Calculated properties

crystal & space group & system & method & cell volume per atom [Å^3/atom] \\
\hline
VCoSb & F-43m & at 2.5 GPa & MS-PBEl & 15.9 \\
BaCaBeSb2 & Cmc21 & at 1 GPa & HSE06 & 29.2 \\